Calculated properties

Task: estimate the DFT-LDA result for Al3AuCo (P3m1, No. 156) (-1% uniaxial strain along [0001]).
Answer: mean lateral strain ε_lat 0.244 %